formula & space group & system & theory & remark & E_form [eV/atom] & lab value \\
\hline
MoNbCN & No. 164 & 2:2 superlattice & RPA@r2SCAN & - & -0.45 & - \\
RhIn2 & Fm-3m & - & MACE-MPA-0 (machine-learned potential) & - & -0.30 & - \\
scheelite-type calcium molybdate & - & - & SCAN & doubtful: it includes the strain energy of another functional's geometry & -2.82 & formation enthalpy = -1541.4 kJ/mol (single crystal, 298 K) \\
In₂NiAg & No. 187 & - & RPA@r2SCAN & - & 0.04 & - \\
molybdenum phosphide (MoP) & No. 194 & - & vdW-DF2 & doubtful: it includes the strain energy of another functional's geometry & -0.31 & - \\
BaCaZrPbO6 & C2/m & 2 + 2 superlattice & SevenNet-l3i5 (machine-learned potential) & - & -2.45 & - \\
Cu₂Zr₂SiGeP₂ & No. 115 & 1:1 superlattice & optB88-vdW & doubtful: it includes the strain energy of another functional's geometry & -0.69 & - \\
Pb₂Sr & No. 164 & - & PBEsol & - & -0.41 & - \\
Ti2Al3Pt3 & R-3m & 2 + 2 superlattice & PBEsol & - & -0.72 & - \\
Cu₂BeSiSe₄ & No. 38 & - & rMS-RPBEl & doubtful: it includes the strain energy of another functional's geometry & -0.28 & - \\
θ-TaN & P-6m2 & - & RPA@r2SCAN & - & -1.26 & TaN (phase not stated): formation enthalpy = -58.2 kcal/mol (298 K) \\
Ir₄PdV & No. 12 & - & LDA & doubtful: it includes the strain energy of another functional's geometry & -0.15 & - \\
kotulskite (palladium monotelluride) & No. 194 & - & SCAN & - & -0.42 & formation enthalpy = -37.7 kJ/mol (kotulskite, 298.15 K) \\
delafossite copper gallium oxide & No. 166 & - & SevenNet-l3i5 (machine-learned potential) & - & -1.33 & - \\
Mn₂TaHf & No. 123 & - & LDA & doubtful: it includes the strain energy of another functional's geometry & -0.21 & - \\
TiZrSe₄ & No. 12 & - & rVV10 & - & -1.18 & - \\
Na2TiAlTe4 & P-3m1 & 2 + 2 superlattice & LDA & doubtful: it includes the strain energy of another functional's geometry & -0.70 & - \\
SnBa₆GeO₂ & No. 51 & 2:2 superlattice & r²SCAN & - & -1.57 & - \\
KCs₅As₂ & No. 187 & - & LDA & doubtful: it includes the strain energy of another functional's geometry & -0.45 & - \\
NbAs2 & C2/m & - & PET-MAD-S 1.6 (machine-learned potential) & - & -0.61 & - \\
Ba₂OTe & No. 129 & - & SCAN & doubtful: it includes the strain energy of another functional's geometry & -2.49 & - \\
PtTmSb & No. 216 & - & PBEsol & - & -1.03 & - \\
PtAg₃ & No. 221 & - & PET-MAD-S 1.6 (machine-learned potential) & - & -0.02 & - \\
RbK2Cu3P2 & R-3m & - & HSE06 & - & -0.41 & - \\
Li2CaPH & Cmcm & - & HSE06 & doubtful: it includes the strain energy of another functional's geometry & -0.80 & - \\
SnHgSrBa & No. 123 & 2:2 superlattice & MS-PBEl & doubtful: it includes the strain energy of another functional's geometry & -0.63 & - \\
Cr3Si-type trimolybdenum silicide & - & - & PET-OMAD-S (machine-learned potential) & - & -0.37 & formation enthalpy = -125.2 kJ/mol (single crystal, 298 K) \\
AuCuRb₂C₄ & No. 123 & 3:3 superlattice & PBEsol+D3 & - & 0.46 & - \\
Cu₂Co & No. 63 & - & optB88-vdW & doubtful: it includes the strain energy of another functional's geometry & 0.18 & - \\
Ru₂V₅Ta₅ & No. 51 & 2:2 superlattice & r²SCAN & - & -0.17 & - \\
NiRuAl3 & Cmme & 2 + 2 superlattice & PET-OMat-S (machine-learned potential) & - & -0.60 & - \\
Zr₃N & No. 167 & - & r²SCAN & - & -1.06 & - \\